Compound	Theory	Remark	Result
Be3Bi on amorphous HfSiO4	DFT (r2SCAN)	a learned potential made the glass; this method failed a lab check: effective work function on HfO₂	effective work function 4.038 eV
Ir3In on a HfO2 substrate	DFT (r2SCAN)	a learned potential made the glass; this method failed a lab check: effective work function on HfO₂	effective work function 4.320 eV
Co3In on a HfO2 substrate	DFT (r2SCAN)	a learned potential made the glass; this method failed a lab check: effective work function on HfO₂	effective work function 4.028 eV
crystalline HfNb on a HfO2 substrate, interfacial oxygen 2 nm⁻²	DFT (r2SCAN)	a learned potential made the glass; this method failed its lab check	effective work function 3.702 eV
crystalline VC on amorphous Al2O3 with 4.5 O/nm² between them	DFT (r2SCAN)	a learned potential made the glass; this method failed its lab check	effective work function 3.982 eV
largely disordered Zn3Nb on amorphous ZrO2 with 4.5 O/nm² between them	DFT (r2SCAN)	a learned potential made the glass; this method failed its lab check	effective work function 4.203 eV
Ir3Be on a SiO2 substrate	DFT (r2SCAN)	a learned potential made the glass	effective work function 4.596 eV; work function of the parted electrode 4.701 eV; unrelaxed work of separation 1.480 J/m²
Ta3Pd on amorphous SiO2	DFT (r2SCAN)	a learned potential made the glass	effective work function 4.131 eV; work function of the parted electrode 4.098 eV
largely disordered Cd on an Al2O3 substrate, interfacial oxygen 2 nm⁻²	DFT (r2SCAN)	a learned potential made the glass; this method failed its lab check	effective work function 4.978 eV
HfIr on a ZrO2 substrate	DFT (r2SCAN)	a learned potential made the glass; this method failed a lab check: effective work function on HfO₂	effective work function 3.827 eV
crystalline Re on an Al2O3 substrate	DFT (r2SCAN)	a learned potential made the glass; this method failed its lab check	effective work function 4.614 eV
crystalline V3YN4 on a HfO2 substrate	DFT (r2SCAN)	a learned potential made the glass; this method failed its lab check	effective work function 3.650 eV
CrFe on a ZrO2 substrate	DFT (r2SCAN)	a learned potential made the glass; this method failed a lab check: effective work function on HfO₂	effective work function 4.255 eV
largely disordered IrY on an Al2O3 substrate, interfacial oxygen 2 nm⁻²	DFT (r2SCAN)	a learned potential made the glass; this method failed its lab check	effective work function 3.527 eV
crystalline Ni on a HfO2 substrate, interfacial oxygen 7 nm⁻²	DFT (r2SCAN)	a learned potential made the glass; this method failed its lab check	effective work function 6.073 eV
crystalline HfTaN2 on a ZrO2 substrate, interfacial oxygen 4.5 nm⁻²	DFT (r2SCAN)	a learned potential made the glass; this method failed its lab check	effective work function 4.013 eV
crystalline Nb3MoC4 on amorphous HfSiO4 with 2 O/nm² between them	DFT (r2SCAN)	a learned potential made the glass; this method failed its lab check	effective work function 5.552 eV
largely disordered Mg3V on amorphous Al2O3 with 7 O/nm² between them	DFT (r2SCAN)	a learned potential made the glass; this method failed its lab check	effective work function 3.328 eV
Pt3Zn on amorphous SiO2	DFT (r2SCAN)	a learned potential made the glass	effective work function 4.696 eV; work function of the parted electrode 4.996 eV; unrelaxed work of separation 0.401 J/m²
largely disordered BeHf on an Al2O3 substrate, interfacial oxygen 2 nm⁻²	DFT (r2SCAN)	a learned potential made the glass; this method failed its lab check	effective work function 3.663 eV
Co3Ni on a HfO2 substrate	DFT (r2SCAN)	a learned potential made the glass; this method failed a lab check: effective work function on HfO₂	effective work function 4.309 eV
W3Re on an Al2O3 substrate	DFT (r2SCAN)	a learned potential made the glass; this method failed a lab check: effective work function on HfO₂	effective work function 4.163 eV
largely disordered SrTi on an Al2O3 substrate, interfacial oxygen 7 nm⁻²	DFT (r2SCAN)	a learned potential made the glass; this method failed its lab check	effective work function 3.280 eV
crystalline ZrC on a ZrO2 substrate, interfacial oxygen 2 nm⁻²	DFT (r2SCAN)	a learned potential made the glass; this method failed its lab check	effective work function 3.664 eV
W3Ru on an Al2O3 substrate	DFT (r2SCAN)	a learned potential made the glass; this method failed a lab check: effective work function on HfO₂	effective work function 4.313 eV
BaPt on a ZrO2 substrate	DFT (r2SCAN)	a learned potential made the glass; this method failed a lab check: effective work function on HfO₂	effective work function 3.575 eV
largely disordered Al3Ru on an Al2O3 substrate, interfacial oxygen 4.5 nm⁻²	DFT (r2SCAN)	a learned potential made the glass; this method failed its lab check	effective work function 3.742 eV
crystalline Pt3Al on a HfO2 substrate, interfacial oxygen 7 nm⁻²	DFT (r2SCAN)	a learned potential made the glass; this method failed its lab check	effective work function 5.976 eV
Ru3Zr on amorphous SiO2	DFT (r2SCAN)	a learned potential made the glass	effective work function 4.100 eV; work function of the parted electrode 3.786 eV
largely disordered Ba3Pt on amorphous ZrO2 with 2 O/nm² between them	DFT (r2SCAN)	a learned potential made the glass; this method failed its lab check	effective work function 3.382 eV
Nb3Ni on a HfO2 substrate	DFT (r2SCAN)	a learned potential made the glass; this method failed a lab check: effective work function on HfO₂	effective work function 3.801 eV
Nb3Ti on a ZrO2 substrate	DFT (r2SCAN)	a learned potential made the glass; this method failed a lab check: effective work function on HfO₂	effective work function 3.735 eV